Calculated properties

crystal  space group  case  method  result
SrTiSb  I4/mmm  -  DFT-LDA  density of states N(E) averaged over approximately E$_F$ ± 0.2 eV 1.169 states/eV per atom
Ir5Pt  Cmmm  -  HSE12s  density of states N(E) averaged over approximately E$_F$ ± 0.2 eV 0.796 states/eV per atom; G$_{Hill}$ 220.9 GPa; Young's modulus (Voigt–Reuss–Hill average) 555.5 GPa; ν$_H$ 0.257; isotropic aggregate V$_P$ 5.449 km s⁻¹; v$_t$ (polycrystal) 3.115 km s⁻¹
HfRuRhIn  F-43m  -  SG4  density of states N(E) averaged over approximately E$_F$ ± 0.2 eV 0.120 states/eV per atom; Drude plasma energy ħω_p averaged over directions 2.263 eV; product of resistivity and electron mean free path, averaged over directions 55.87 10⁻¹⁶ Ω m²
Sb$_4$Te$_3$  R-3m  at 1.5 GPa  rVV10  density of states N(E) averaged over approximately E$_F$ ± 0.2 eV 0.080 states/eV per atom
intermetallic PdAl$_2$  Fm-3m  -  r²SCAN-L  density of states N(E) averaged over approximately E$_F$ ± 0.2 eV 0.389 states/eV per atom; Fermi-surface average of v$_F$ 10.53 10⁵ m/s
GaB$_4$N$_4$Sb  Imm2  -  optB88-vdW  density of states N(E) averaged over approximately E$_F$ ± 0.2 eV 0.129 states/eV per atom
BaSrZn  P4/mmm  -  OFR2  density of states N(E) averaged over approximately E$_F$ ± 0.2 eV 0.957 states/eV per atom
HfTiAsP  P-6m2  -  rSCAN  density of states N(E) averaged over approximately E$_F$ ± 0.2 eV 0.305 states/eV per atom
NbMoSi$_4$ (niobium molybdenum silicide)  C2/m  at 4.5 GPa  HSE06 hybrid DFT  density of states N(E) averaged over approximately E$_F$ ± 0.2 eV 0.222 states/eV per atom
LaIrGeN  P4/nmm  -  r2SCAN meta-GGA  density of states N(E) averaged over approximately E$_F$ ± 0.2 eV 0.285 states/eV per atom
L12 NbRu$_3$  -  -  optB88-vdW  density of states N(E) averaged over approximately E$_F$ ± 0.2 eV 1.147 states/eV per atom; Fermi-surface average of v$_F$ 4.715 10⁵ m/s
BaCu2P2  P4/nmm  -  HISS  density of states N(E) averaged over approximately E$_F$ ± 0.2 eV 0.298 states/eV per atom